Calculated properties

formula, symmetry, case, method, result
SiSe2 (110), I-42d, d_slab = 6.0 Å, r2SCAN, conduction band minimum below the vacuum level 4.31 eV
CoNiAl2, P4/mmm, -, PBE, electronic DOS in a window of about ±0.2 eV centered on the Fermi energy 0.547 states/eV per atom; mean magnitude of the group velocity on the Fermi surface 3.891 10⁵ m/s